Computed values

a-SiO₂ (4.1 OH/nm²), reaction Ru(chd)(CO)3 → Ru(chd)(CO)2* + CO (Ru(chd)(CO)3 = tricarbonyl(1,3-cyclohexadiene)ruthenium) at a full inhibitor layer of trimethoxy(propyl)silane (bound by Si(nPr)(OMe)3 + H* → SiC5H13O2* + CH4O; 2.8 per nm²), A = 1.45 nm², P = 10 Pa; transition-state theory on rev-vdW-DF2//r2SCAN+rVV10 (remark: not checked against measurements; from a constrained structure, not a true saddle; one patch of a glass that a learned potential made; the final products' energy is unknown; the slab has a lower form; with estimated vibrations); base-10 logarithm of the per-site net rate in s⁻¹ at 150 °C, assuming no competing reactions: -47.2; base-10 logarithm of the per-site net rate in s⁻¹ at 250 °C, assuming no competing reactions: -38.3; base-10 logarithm of the per-site net rate in s⁻¹ at 350 °C, assuming no competing reactions: -32.1
amorphous Si3N4 with 4.3 NH2 and 4.3 NH per nm², reaction N-H* + HfCl4 → N-HfCl3* + HCl at a full inhibitor layer of benzoic acid (bound by PhCOOH + NH2* → C7H5O2* + NH3; 4.3 per nm²), less one molecule per cell,, 1.16 nm² cell, gas at 10 Pa; transition-state theory on ωB97M-V//r2SCAN+rVV10 (remark: not checked against measurements; its edge-sharing tetrahedra may be unusually reactive; one patch of a glass that a learned potential made; the slab has a lower form; with estimated vibrations); base-10 logarithm of the per-site net rate in s⁻¹ at 150 °C, assuming no competing reactions: -11.8; base-10 logarithm of the per-site net rate in s⁻¹ at 250 °C, assuming no competing reactions: -9.9; base-10 logarithm of the per-site net rate in s⁻¹ at 350 °C, assuming no competing reactions: -8.6